Calculated properties

Crystal	Space group	Case	Method	Result	measured
silicon carbide	P6$_{3}$/mmc	-	r2SCAN+D3(BJ)	computed E$_{gap}$ 0.00 eV	SiC (4H, P63mc): band gap 3.25 eV (indirect)
bismuth(III) telluride	R-3m	two-dimensional crystal, 1 monolayer	r2SCAN+D3(BJ)	CBM depth below vacuum 4.22 eV	Bi2Te3 (R-3m): electron affinity 5.2 eV
half-Heusler TaFeSb	-	-	r²SCAN	volume 17.3 Å³ per atom	-
pyrite-type zinc diselenide	-	(110) slab, thickness t = 4.5 Å	HSE	CBM depth below vacuum 3.94 eV	-